| formula | symmetry | system | theory | remark | result |
|---|---|---|---|---|---|
| monoclinic ZrO2 | P2_1/c | carbon-for-oxygen substitution (C(O)), charge -1, spin 1/2, on the O site with 4 Zr at a mean 2.21 Å, about C1 symmetry, nucleus: Zr with 6 O at 2.07 to 2.32 Å and 1 C at 2.19 Å, 2.19 Å from the atom with the most spin | PBEsol on HSE06 geometries | this charge is never the stable one | C_Q(⁹¹Zr) -26.0 MHz; atomic spin population (Voronoi partitioning) 0.023 electrons |
| HfZrO4 | Pc | carbon-for-oxygen substitution (C(O)), polar orthorhombic phase, Hf and Zr in alternate (001) planes, charge -1, spin 1/2, on the O site with 2 Hf and 2 Zr at a mean 2.19 Å, about C1 symmetry, nucleus: Zr with 6 O at 2.04 to 2.32 Å and 1 C at 2.19 Å, 2.19 Å from the atom with the most spin | HSE06 | this charge is never the stable one | C_Q(⁹¹Zr) -19.7 MHz; asymmetry parameter η 0.69; atomic spin population (Voronoi partitioning) 0.069 electrons; PAW-sphere s spin population of the atom 0.010 electrons; net p-electron spin within the atom's projector augmented-wave sphere 0.004 electrons; integrated d spin density inside the atomic PAW sphere 0.047 electrons |